Computed values

rev-vdW-DF2 gives an ordered monolayer of the silanetriol C6H7F9O3Si (O-H* + R-Si(OH)3 → O-Si(OH)2R* + H2O, R = 1H,1H,2H,2H-perfluorohexyl) on β-Si3N4(0001) with 6.0 OH and 6.0 NH per nm² (2 molecules per nm², 1 per cell) (remark: not checked against measurements; the silanes aren't cross-linked; the uncoated surface has a lower, rebuilt form) a grafting energy per molecule from the vapour onto the ungrafted surface (favourable when negative) of -1.09 eV and an areal reaction energy ΔE/A (uncoated surface and gas as reference, ΔE < 0 favorable) of -2.2 eV/nm².
r2SCAN+rVV10 on rev-vdW-DF2 geometries predicts that an ordered monolayer of the sulfonic acid C12H26O3S (R-SO3H → RSO3* + H*, R = dodecyl, H* on a surface anion) on clean rutile SnO<sub>2</sub>(110) slab (grafting density 4.66 molecules/nm², 2 per simulation cell) (remark: not checked against measurements; sensitive to the slab's thickness; not every molecule is bonded to the surface) has a grafting energy per molecule from the vapour onto the ungrafted surface (favourable when negative) of -3.32 eV.
optB88-vdW on rev-vdW-DF2 geometries gives an ordered monolayer of the phosphonic acid C7H9O3P (R-PO(OH)2 → RPO3H* + ½ H2, R = benzyl) on bare Ir(111) substrate (grafting density 3.93 molecules/nm², 2 per simulation cell) (remark: not checked against measurements; a thicker slab probably binds a little more strongly) a grafting energy per molecule from the vapour onto the ungrafted surface (favourable when negative) of -1.89 eV.
BEEF-vdW on rev-vdW-DF2 geometries gives an ordered monolayer of the thiol C6H6S (R-SH → RS* + ½ H2, R = phenyl) on bare Mo(110) substrate (grafting density 4.09 molecules/nm², 2 per simulation cell) (remark: not checked against measurements; a ring has leant over, and binds through its carbons) a grafting energy per molecule from the vapour onto the ungrafted surface (favourable when negative) of -2.14 eV.
rev-vdW-DF2 predicts that an ordered monolayer of the thiol C12H23F3S (R-SH → RS* + ½ H2, R = 12,12,12-trifluorododecyl) on clean TiN(100) surface (grafting density 3.74 molecules/nm², 1 per simulation cell) (remark: not checked against measurements) has a grafting energy per molecule from the vapour onto the ungrafted surface (favourable when negative) of -2.06 eV, an areal reaction energy ΔE/A (uncoated surface and gas as reference, ΔE < 0 favorable) of -7.7 eV/nm² and a bare-substrate work function of 3.20 eV.
rev-vdW-DF2 predicts that an ordered monolayer of the alcohol C18H38O (R-OH → RO* + H*, R = octadecyl, H* on a surface anion) on bare β-Ga2O3(010) (2.91 molecules per nm², 2 per cell) (remark: not checked against measurements; the uncoated surface has a lower, rebuilt form) has a grafting energy per molecule from the vapour onto the ungrafted surface (favourable when negative) of -3.35 eV and an areal reaction energy ΔE/A (uncoated surface and gas as reference, ΔE < 0 favorable) of -9.7 eV/nm².
r2SCAN+rVV10 on rev-vdW-DF2 geometries gives an ordered monolayer of the sulfonic acid C8H18O3S (R-SO3H → RSO3* + H*, R = octyl, H* on a surface anion) on bare rutile TiO2(110) (2.61 molecules per nm², 1 per cell) (remark: not checked against measurements; sensitive to the slab's thickness) a grafting energy per molecule from the vapour onto the ungrafted surface (favourable when negative) of -3.02 eV.
r2SCAN+rVV10 on rev-vdW-DF2 geometries gives an ordered monolayer of the aminosilane C6H17NSi (O-H* + R-SiMe2(NMe2) → O-SiMe2R* + HNMe2, R = ethyl) on 4H-SiC(0001) surface with 1 ML OH (one per outermost Si atom) (grafting density 2.44 molecules/nm², 1 per simulation cell) (remark: not checked against measurements; on the hexagonally stacked one of this polytype's two terraces) a grafting energy per molecule from the vapour onto the ungrafted surface (favourable when negative) of -0.32 eV.
rev-vdW-DF2 gives an ordered monolayer of the amine C6H7N (R-NH2 → RNH2*, R = phenyl) on clean rutile GeO<sub>2</sub>(110) slab (grafting density 3.74 molecules/nm², 2 per simulation cell) (remark: not checked against measurements; sensitive to the slab's thickness; not every molecule is bonded to the surface) a grafting energy per molecule from the vapour onto the ungrafted surface (favourable when negative) of -1.61 eV and an areal reaction energy ΔE/A (uncoated surface and gas as reference, ΔE < 0 favorable) of -6.0 eV/nm².
r2SCAN+rVV10 on rev-vdW-DF2 geometries predicts that an ordered monolayer of the sulfonic acid C8H18O3S (R-SO3H → RSO3* + H*, R = octyl, H* on a surface anion) on bare (001)-oriented monoclinic ZrO<sub>2</sub> surface (grafting density 3.73 molecules/nm², 1 per simulation cell) (remark: not checked against measurements; the surface may rebuild to a lower form) has a grafting energy per molecule from the vapour onto the ungrafted surface (favourable when negative) of -3.63 eV.
BEEF-vdW on rev-vdW-DF2 geometries predicts that an ordered monolayer of the carboxylic acid C11H5F17O2 (R-COOH → RCOO* + H*, R = 1H,1H,2H,2H-perfluorodecyl, H* on a surface anion) on clean MgO(100) surface (grafting density 3.25 molecules/nm², 2 per simulation cell) (remark: not checked against measurements) has a grafting energy per molecule from the vapour onto the ungrafted surface (favourable when negative) of -2.09 eV.
BEEF-vdW on rev-vdW-DF2 geometries gives an ordered monolayer of the phosphonic acid C6H6F9O3P (R-PO(OH)2 → RPO3H* + ½ H2, R = 1H,1H,2H,2H-perfluorohexyl) on bare Cu(100) substrate (grafting density 2.63 molecules/nm², 1 per simulation cell) (remark: not checked against measurements) a grafting energy per molecule from the vapour onto the ungrafted surface (favourable when negative) of -1.53 eV and a bare-substrate work function of 4.73 eV.
r2SCAN+rVV10 on rev-vdW-DF2 geometries gives an ordered monolayer of the alkyne C10H18 (R-C≡CH → RCC* + ½ H2, R = octyl) on bare Ni(111) substrate (grafting density 5.5 molecules/nm², 2 per simulation cell) (remark: not checked against measurements) a grafting energy per molecule from the vapour onto the ungrafted surface (favourable when negative) of -2.57 eV and a bare-substrate work function of 5.02 eV.
r2SCAN+rVV10 on rev-vdW-DF2 geometries predicts that an ordered monolayer of the aminosilane C10H16F9NSi (O-H* + R-SiMe2(NMe2) → O-SiMe2R* + HNMe2, R = 1H,1H,2H,2H-perfluorohexyl) on α-quartz SiO<sub>2</sub>(0001) surface with a geminal silanol density of 9.7 nm⁻² (grafting density 2.44 molecules/nm², 2 per simulation cell) (remark: not checked against measurements) has a grafting energy per molecule from the vapour onto the ungrafted surface (favourable when negative) of -0.96 eV.
optB88-vdW on rev-vdW-DF2 geometries gives an ordered monolayer of the amine C8H19N (R-NH2 → RNH2*, R = octyl) on clean RuAl(110) surface (grafting density 3.99 molecules/nm², 1 per simulation cell) (remark: not checked against measurements; r2SCAN+rVV10's magnetism here may be an artefact) a grafting energy per molecule from the vapour onto the ungrafted surface (favourable when negative) of -1.88 eV.
r2SCAN+rVV10 on rev-vdW-DF2 geometries gives an ordered monolayer of the alkene C12H7F17 (C-H* + R-CH=CH2 → C-CH2CH2R*, R = 1H,1H,2H,2H-perfluorodecyl) on diamond(111) with complete H termination of the top C atoms, one H each (grafting density 3.65 molecules/nm², 2 per simulation cell) (remark: not checked against measurements) a grafting energy per molecule from the vapour onto the ungrafted surface (favourable when negative) of -1.18 eV.
optB88-vdW on rev-vdW-DF2 geometries predicts that an ordered monolayer of C6H6O (R-OH → RO* + ½ H2, R = phenyl) on bare Au(111) substrate (grafting density 4.58 molecules/nm², 2 per simulation cell) (remark: not checked against measurements; without the herringbone reconstruction) has a grafting energy per molecule from the vapour onto the ungrafted surface (favourable when negative) of 0.28 eV.
optB88-vdW on rev-vdW-DF2 geometries gives an ordered monolayer of the phosphonic acid C18H39O3P (R-PO(OH)2 → RPO3* + H2, R = octadecyl) on bare Ru(0001) substrate (grafting density 3.17 molecules/nm², 1 per simulation cell) (remark: not checked against measurements) a grafting energy per molecule from the vapour onto the ungrafted surface (favourable when negative) of -3.94 eV.
rev-vdW-DF2 gives an ordered monolayer of the alkene C6H12 (Si-H* + R-CH=CH2 → Si-CH2CH2R*, R = butyl) on H–Si(110) (one H on each surface Si) (grafting density 3.19 molecules/nm², 2 per simulation cell) (remark: not checked against measurements) a grafting energy per molecule from the vapour onto the ungrafted surface (favourable when negative) of -1.59 eV and an areal reaction energy ΔE/A (uncoated surface and gas as reference, ΔE < 0 favorable) of -5.1 eV/nm².
rev-vdW-DF2 predicts that an ordered monolayer of the carboxylic acid C13H10O2 (R-COOH → RCOO* + H*, R = biphenyl-4-yl, H* on a surface anion) on clean AlN(10-10) surface (grafting density 3.24 molecules/nm², 1 per simulation cell) (remark: not checked against measurements) has a grafting energy per molecule from the vapour onto the ungrafted surface (favourable when negative) of -5.23 eV and an areal reaction energy ΔE/A (uncoated surface and gas as reference, ΔE < 0 favorable) of -16.9 eV/nm².
rev-vdW-DF2 predicts that an ordered monolayer of the thiol C12H23F3S (R-SH → RS* + ½ H2, R = 12,12,12-trifluorododecyl) on bare Al(111) substrate (grafting density 3.63 molecules/nm², 1 per simulation cell) (remark: not checked against measurements; a thicker slab binds a little more weakly) has a grafting energy per molecule from the vapour onto the ungrafted surface (favourable when negative) of -2.26 eV and an areal reaction energy ΔE/A (uncoated surface and gas as reference, ΔE < 0 favorable) of -8.2 eV/nm².
optB88-vdW on rev-vdW-DF2 geometries predicts that an ordered monolayer of the thiol C6H6S (R-SH → RS* + ½ H2, R = phenyl) on bare Ti(0001) substrate (grafting density 3.85 molecules/nm², 2 per simulation cell) (remark: not checked against measurements; r2SCAN+rVV10's magnetism here may be an artefact; a ring has leant over, and binds through its carbons; a packing with broken molecules is lower, so the layer may not last; without spin, though the layer may be magnetic) has a grafting energy per molecule from the vapour onto the ungrafted surface (favourable when negative) of -4.06 eV.
optB88-vdW on rev-vdW-DF2 geometries gives an ordered monolayer of the thiol C2H6S (R-SH → RS* + H*, R = ethyl, H* on a surface anion) on wurtzite ZnO, clean (10-10) surface (grafting density 4.47 molecules/nm², 3 per simulation cell) (remark: not checked against measurements) a grafting energy per molecule from the vapour onto the ungrafted surface (favourable when negative) of -2.01 eV.
optB88-vdW on rev-vdW-DF2 geometries gives an ordered monolayer of the thiol C10H5F17S (R-SH → RS* + ½ H2, R = 1H,1H,2H,2H-perfluorodecyl) on clean NiAl(110) surface (grafting density 2.47 molecules/nm², 2 per simulation cell) (remark: not checked against measurements) a grafting energy per molecule from the vapour onto the ungrafted surface (favourable when negative) of -2.14 eV.